* HoGa2 (space group #191), (10-11) face: RPBE adsorption energy of whole CO2 in RPBE -1.14 eV
* NiNb3S6 (space group #182), (0001) face: RPBE adsorption energy of whole CO2 in RPBE -0.13 eV